At the ωB97X-D3(BJ) level, gaseous OsBr3⁺ (triplet, cation of: osmium tribromide) shows an Os–Br interatomic distance (central atom to ligand) of 2.246 angstrom and a bond angle ∠(Br–Os–Br) of 120 degrees.
According to r2SCAN meta-GGA, an O atom (neighbours Ga at 1.90 Å (which has 6 O), Ga at 1.93 Å (5 O), Ga at 2.10 Å (6 O), Zn at 2.13 Å (4 O); 2.58 Å from the defect) at interstitial H (charge 0; as H on metal; nearest metals Zn at 1.8 Å, Zn at 2.3 Å, Ga at 2.5 Å, Ga at 2.9 Å and Ga at 3.1 Å) in amorphous Ga-Zn oxide (Ga:Zn = 5:1) (remark: a learned potential made the glass; this form is never the stable one in HSE06) has a ¹⁷O a_iso of -17.6 MHz, a ¹⁷O hyperfine coupling A_xx (smallest-magnitude principal value) of -6.0 MHz, a ¹⁷O hyperfine principal value (intermediate in magnitude) of -6.2 MHz and a ¹⁷O hyperfine tensor eigenvalue of greatest magnitude of -40.6 MHz.